Compound, Symmetry, Case, Method, Remark, E_surf [J m⁻²]
Be13Si3B6C2, P1, (112) surface, r²SCAN, may be polar, 1.53